Randomly distributed substitutional Ta on Al sites in tetragonal copper dialuminide (CuAl₂) (I4/mcm, tetragonal) (concentration 9% on the aluminum sublattice, 6.2 per 100 sites overall) was studied in DFT (PBEsol), where its root-mean-square displacement of atoms from their ideal lattice positions equals 0.14 Å and its ε_max, largest principal strain against the volume-matched perfect crystal, in any cell, ±2 pp equals 1.2 %. Within DFT (PBEsol), randomly distributed substitutional Ge on Mo sites in cubic molybdenum (Mo) (Im3̄m, cubic) (12.0 defects per 100 lattice sites) is found to have a root-mean-square displacement of atoms from their ideal lattice positions of 0.05 Å and an ε_max, largest principal strain against the volume-matched perfect crystal, in any cell, ±2 pp of 0.2 %. Randomly distributed substitutional F on C sites in cubic tantalum carbide (TaC) (Fm3̄m, cubic) (concentration 24% on the carbon sublattice, 12.0 per 100 sites overall) was studied in DFT (PBEsol) (remark: the lattice partly rebuilt itself on relaxing), where its root-mean-square displacement of atoms from their ideal lattice positions equals 0.51 Å and its ε_max, largest principal strain against the volume-matched perfect crystal, in any cell, ±2 pp equals 1.2 %. Within DFT (PBEsol), randomly distributed substitutional Cr on Ti sites in orthorhombic titanium disilicide (TiSi₂) (Fddd, orthorhombic) (defect concentration 36% on the Ti sublattice, 11.9 per 100 sites overall, FM starting configuration) is found to have a root-mean-square displacement of atoms from their ideal lattice positions of 0.05 Å and an ε_max, largest principal strain against the volume-matched perfect crystal, in any cell, ±2 pp of 1.1 %. Within DFT (PBEsol), randomly distributed substitutional Hf on Ta sites in cubic tantalum (Ta) (Im3̄m, cubic) (12.0 defects per 100 lattice sites) is found to have a root-mean-square displacement of atoms from their ideal lattice positions of 0.06 Å and an ε_max, largest principal strain against the volume-matched perfect crystal, in any cell, ±2 pp of 0.4 %. Randomly distributed substitutional Mo on Sc sites in cubic scandium trialuminide (Al₃Sc) (Pm3̄m, cubic) (concentration 12% on the scandium sublattice, 2.9 per 100 sites overall) was studied in DFT (PBEsol), where its root-mean-square displacement of atoms from their ideal lattice positions equals 0.05 Å and its ε_max, largest principal strain against the volume-matched perfect crystal, in any cell, ±2 pp equals 0.1 %. Within DFT (PBEsol), randomly distributed substitutional S on Rh sites in cubic rhodium (Rh) (Fm3̄m, cubic) (12.0 defects per 100 lattice sites) (remark: many defects may have changed form on relaxing; not fully relaxed) is found to have a root-mean-square displacement of atoms from their ideal lattice positions of 0.29 Å and an ε_max, largest principal strain against the volume-matched perfect crystal, in any cell, ±2 pp of 0.7 %. Randomly placed S atoms on N sites in ZrN (Fm-3m) (2.9 per 100 lattice sites, or 6% of the N sites) was studied in DFT (PBEsol), where its root-mean-square displacement of atoms from their ideal lattice positions equals 0.08 Å and its ε_max, largest principal strain against the volume-matched perfect crystal, in any cell, ±2 pp equals 0.3 %.